First-principles data

Ti2CAs (space group R-3m, rhombohedral), vanadium at the Ti position, substituted fraction x = 1/14 / r²SCAN / mean density of states in a window of roughly ±0.4 eV centred on EF 0.554 states/eV per atom